Calculated properties

crystal, space group, case, functional, remark, result
monoclinic HfO2, P21/c, "interstitial Cu, in its lowest form at each charge", HSE, not checked against measurements, "(+1/-1) CTL above the VBM 4.85 eV; linear pressure coefficient of ε(+1/-1) − E_VBM 14 meV/GPa; pressure dependence of the (+1/-1) level depth below EC, d(EC − ET)/dP -14 meV/GPa"
Ta3N5, Cmcm, "Ge on Ta's site, on the 8f site with 6 N neighbours at a mean 2.09 Å", r2SCAN with HSE06 band edges, this method missed its lab check, (+3/+2) CTL above the VBM 0.77 eV; (+3/+2) CTL below the CBM 1.50 eV
zinc-blende InP, -, point defect B_i, r2SCAN+rVV10 with HSE06 band edges, a lower state may be missing, (+3/+1) CTL above the VBM 0.34 eV; (+3/+1) CTL below the CBM 1.08 eV; (+1/0) CTL above the VBM 1.30 eV; (+1/0) CTL below the CBM 0.11 eV
ferroelectric LiTaO3, -, point defect La_Ta, r2SCAN with HSE06 band edges + a polaron self-interaction correction, less sure for a partly filled d or f shell; the host's gap is unsure, (+2/-1) CTL above the VBM 1.35 eV; (+2/-1) CTL below the CBM 4.08 eV; (-1/-2) CTL above the VBM 1.54 eV; (-1/-2) CTL below the CBM 3.90 eV
monoclinic ZrO2, P21/c, "Mn on Zr's site, in its lowest form at each charge", DD-r2SCAN, not checked against measurements, "(0/-1) CTL above the VBM 2.26 eV; linear pressure coefficient of ε(0/-1) − E_VBM 35 meV/GPa; pressure dependence of the (0/-1) level depth below EC, d(EC − ET)/dP -33 meV/GPa"
vanadium-on-hafnium defect in a suspended monolayer of 1T-HfSe2, -, -, dielectric-dependent range-separated hybrid r2SCAN, such values missed their lab check, (-1/-2) CTL above the VBM 1.61 eV; (-1/-2) CTL below the CBM 0.44 eV; vacuum-aligned ε(-1/-2) -4.88 eV
adsorbed Sb atom (Sb_ad) on free-standing monolayer 1T-SnS2, -, -, r2SCAN+rVV10+SOC, depends on the cell's size; a carrier spreads over the cell; such values missed their lab check, (+1/0) CTL above the VBM 1.52 eV; (+1/0) CTL below the CBM 0.44 eV; vacuum-aligned ε(+1/0) -5.59 eV
anatase TiO2, -, point defect W_Ti, DD-RSH-CAM, "spin-orbit coupling matters here, and is left out; less sure for a partly filled d or f shell", (+2/+1) CTL above the VBM 4.07 eV; (+2/+1) CTL below the CBM 0.59 eV
4H-SiC, -, "point defect Se_C, lowest-energy structure taken separately for each charge", HSE, not checked against measurements, "(+1/0) CTL above the VBM 2.70 eV; linear pressure coefficient of ε(+1/0) − E_VBM 5 meV/GPa; pressure dependence of the (+1/0) level depth below EC, d(EC − ET)/dP -3 meV/GPa"
alpha-SnO, -, point defect Ta_Sn, DD-RSH-CAM + a hydrogenic model with r2SCAN's band mass, "an unsure finite-size correction; spin-orbit coupling matters here, and is left out; less sure for a partly filled d or f shell; the host's gap may be too wide; this method missed its lab check", (+1/0) CTL above the VBM 0.49 eV; (+1/0) CTL below the CBM 0.01 eV
interstitial O in amorphous InGaZnO4 (cooled at 3 K/ps), -, "at a site where it rests at charge 0 as a peroxide ion, with O bonded to Ga at 1.98 Å, In at 2.39 Å, In at 2.48 Å, and O bonded to Zn at 2.09 Å, Zn at 2.12 Å, Ga at 2.13 Å", r²SCAN, "a learned potential made the glass; not checked against measurements, and a related check on crystals missed; one site in one model; includes a lasting rearrangement of the glass", (0/-2) CTL above the VBM 0.95 eV
P on Se's site in free-standing monolayer 1T-SnSe2, -, -, HSE, the same atoms are lower as another defect; such values missed their lab check, (+1/-1) CTL above the VBM 0.95 eV; (+1/-1) CTL below the CBM 0.57 eV; vacuum-aligned ε(+1/-1) -5.62 eV